Simulation summary

formula & symmetry & method & distance to the next valence band [eV] \\
\hline
C₂₈H₂₀N₂ & P1̄ & r²SCAN+rVV10 & 1.12 \\
Tl3IBr2 & P-3m1 & r²SCAN+rVV10 & 0.87 \\
Li₅SbO₅ & C2/m & DFT-r2SCAN & 0.01 \\
Sm2GaSbO7 & Imma & DFT-r2SCAN & 0.08 \\
wendwilsonite (Ca₂Mg(AsO₄)₂·2H₂O) & - & DFT-r2SCAN & 0.00 \\
Na₂ZnGeBr₆ & R3 & r²SCAN+rVV10 & 0.85 \\
MgTiRhAl & F4̄3m & DFT-r2SCAN & 0.00 \\
K₃BP₂ & C2/c & r²SCAN+rVV10 & 0.01 \\
Ca₂BrClF₂ & P4mm & r²SCAN+rVV10 & 0.00 \\
K₂Li₁₄Zr₃O₁₄ & Immm & DFT-r2SCAN & 0.00 \\
Al5C3N & P63mc & DFT-r2SCAN & 0.00 \\
C₁₂H₁₀Cl₂N₂O₂ & P1̄ & r²SCAN+rVV10 & 0.13 \\
Cd2ZnSe3 & Imm2 & r²SCAN+rVV10 & 0.00 \\
C₈H₁₄N₄O₄S₂Zn & C2/c & r²SCAN+rVV10 & 0.00 \\
Cs₅TaO₄F₂ & Amm2 & r²SCAN+rVV10 & 0.01 \\
SrAu₂S₂ & I4₁/amd & r²SCAN+rVV10 & 0.00 \\